Computed values

When Co3Mn4O14 [Cc] is calculated with r2SCAN+U+rVV10, the computed band gap is 1.56 eV.

When the (321) surface of Ni4CuGa3 [Im-3m] (no spin) is calculated with r²SCAN, the surface energy is 1.66 J/m2.

When KRh2Sb2 [P4/nmm] is calculated with r2SCAN+rVV10, the formation energy is -0.42 eV/atom.

When Sr3Ca3CuNi4O15 [C2] (element: O) is calculated with r²SCAN, the energy of a vacancy of O in a face is 0.21 eV.

We ran r2SCAN+rVV10 on the (001) facet of Ti5Fe2Ru8Sn2Si3 [I4/mmm] and found that its surface energy is 2.20 J/m2.

We ran r²SCAN on tetragonal PbTiO3 and found that its density is 7.60 g/cm³, its energy above competing phases is -27 meV/atom and its cohesive energy is 5.75 eV/atom. In the lab, it shows a density of 7.9 g/cm³ (single crystal).

When CaTbPd2P2 [P63/mmc] is calculated with r²SCAN, the density is 6.77 g/cm³, the energy above competing phases is -10 meV/atom and the states at Fermi level is 0.25 per eV per atom.

When the (012) facet of ordered TiGe0.75Si0.25 [P21/m] is calculated with r²SCAN, the work function is 4.06 eV.

We ran HSE on MgHfSe3 [P6322] and found that its computed least direct gap is 1.90 eV.

When the (10-14) facet of ZrNbC2 [R-3m] is calculated with r²SCAN, the surface energy is 1.58 J/m2.

When Ta4C3Sb2 [P-3m1] is calculated with a learned potential, on slabs that it relaxed and DFT didn't, the mean surface energy of the equilibrium shape, from slabs that a learned potential relaxed and DFT didn't is 0.52 J/m², the share of the equilibrium shape on its main form of face, from slabs that a learned potential relaxed and DFT didn't is 80 %, the flatness of the equilibrium shape, from slabs that a learned potential relaxed and DFT didn't is 7.52, the elongation of the equilibrium shape, from slabs that a learned potential relaxed and DFT didn't is 1 and the sphericity of the equilibrium shape, from slabs that a learned potential relaxed and DFT didn't is 0.50.

When Rb5LaBi4Te10 [C2/m] is calculated with r2SCAN+rVV10, the volume is 38.7 Å³/atom.